Computed values

Q: What does HISS give for the (101) facet of tetragonal ZnW₄Ta₅ (P4/mmm) (film 9.5 angstroms in thickness)?
A: The work function is 3.93 eV.

Q: What does HSEsol give for the (001) facet of tetragonal Pd₂Ta (I4/mmm) (film 8.4 angstroms in thickness) (remark: doubtful: it includes the strain energy of another functional's geometry)?
A: The surface energy is 2.53 J/m2.

Task: estimate the r2SCAN+D4 result for substitutional Ga on the B site (site 6 of 6) in monoclinic B₆As₅Sb (Pm) (1-in-24 replacement) (remark: doubtful: it includes the strain energy of another functional's geometry).
Answer: substitution energy 0.57 eV

Task: estimate the r2SCAN+D3(BJ) result for a substitutional Cl atom in black phosphorus (1-in-24 replacement).
Answer: lattice constant a 3.308 Å, lattice constant b 10.77 Å, lattice constant c 4.404 Å, mean distance from the doped site to its 3 nearest neighbours 2.619 Å and change in volume per atom 1.204 %

Q: What does MACE-MPA-0 (machine-learned potential) give for the neutral Cu vacancy in cubic Cu₄RhCa (F4̄3m) (24-site supercell, all Δμ = 0 relative to the elemental phases)?
A: The formation energy is 0.83 eV.

Q: What does DFT (r2SCAN) give for substitutional Bi on the Si site in hexagonal yttrium disilicide (YSi₂) (P6/mmm) (1-in-16 replacement)?
A: The lattice constant a is 4.172 Å, the lattice constant c is 3.997 Å, the mean distance from the doped site to its 3 nearest neighbours is 2.697 Å and the change in volume per atom is 4.964 %.

Measurements on SiO2 (amorphous, fused silica) find a mean surface energy of 0.3 J/m² (approximate, solid-vapour).
Q: What does MACE-MPA-0 (machine-learned potential) give for the (001) facet of rutile-type silicon dioxide (film 9.4 angstroms in thickness)?
A: The surface energy is 2.63 J/m2.

Task: estimate the OFR2 result for O substituting for B in AlB2-type TiB2 (P6/mmm) (1 in 16).
Answer: density of states within about 0.4 eV of the Fermi level 0.257 states/eV per atom